Calculated properties

ring-C5 adsorbed on Ru(0001), ring-C5: a ring of bare carbon atoms by optB88-vdW//rev-vdW-DF2 (remark: the same calculation in rev-vdW-DF2 missed its lab check) → formation energy with CH4(g) and H2(g) as reference states 9.23 eV
cyclic CCCCCH(O)CH adsorbed on the Mo(110) surface by RPBE//rev-vdW-DF2 (remark: the same calculation in rev-vdW-DF2 missed its lab check) → ΔE_form with H2O, CH4 and H2 gases as the energy reference 8.75 eV
B adatom on Rh(211) by r2SCAN+rVV10//rev-vdW-DF2 (remark: the same calculation in rev-vdW-DF2 missed its lab check; the slab's lower magnetic state isn't used) → formation energy with BH3(g) and H2(g) as reference states -2.36 eV
substitutional nitrogen impurity (N_O) in low-density (4.75 g cm⁻³) amorphous InGaZnO4, O site originally coordinated by Ga (1.81 Å) and two In (2.05, 2.21 Å), EF at the CBM, referenced to ½N2 and ½O2 by HISS (remark: a learned potential made the glass; not checked against measurements, and a related check on crystals missed; a single hole may be bound too weakly; one site in one model; may include the glass's own relaxation) → defect formation energy, q = 0 4.57 eV